DFT results

With DFT (PBEsol), we obtain for Ba4 O12 Sn2 Ti1 Zr1 (space group I4/mmm) ((100)-plane biaxial strain: +2%) a lattice constant c of 16.72 Å, a mass density of 6.510 g cm⁻³, an average nearest-neighbour interatomic distance of 2.212 Å, a shortest Ti–X distance (X in the first shell) of 2.004 Å, a maximum first-shell Ti–neighbour separation r_max of 2.023 Å and a relative change in the (100) interplanar spacing of -1.225 %.
Calculations on molybdenum mononitride (MoN) (space group P6₃/mmc) ((101̄0)-plane biaxial strain: -0.8%) with DFT (PBE) yield a lattice constant c of 11.31 Å, a mass density of 9.145 g cm⁻³, an average nearest-neighbour interatomic distance of 2.154 Å, a shortest Mo–X distance (X in the first shell) of 2.139 Å, a maximum first-shell Mo–neighbour separation r_max of 2.205 Å and a relative change in the (101̄0) interplanar spacing of 0.551 %. In the lab, unstrained MoN (hexagonal) shows a density of 9.2 g/cm³ (298 K).
With DFT-LDA, we obtain for hafnium zirconium tungsten fluoride (HfZr₂WF₁₂) (space group R3̄m) (ε_[11̄00] = +1.5%, uniaxial) a lattice constant c of 23.78 Å, a mass density of 4.889 g cm⁻³, an average nearest-neighbour interatomic distance of 2.017 Å, a shortest W–X distance (X in the first shell) of 2.017 Å, a maximum first-shell W–neighbour separation r_max of 2.022 Å and a mean transverse strain ε_trans of -0.802 %.
Calculations on RhCoAl₂ intermetallic (space group P4/mmm) (ε_[100] = -1.5%, uniaxial) with DFT (PBE) yield a lattice constant c of 2.967 Å, a mass density of 7.131 g cm⁻³, an average nearest-neighbour interatomic distance of 2.523 Å, a shortest Al–X distance (X in the first shell) of 2.523 Å, a maximum first-shell Al–neighbour separation r_max of 2.550 Å and a mean transverse strain ε_trans of 0.416 %.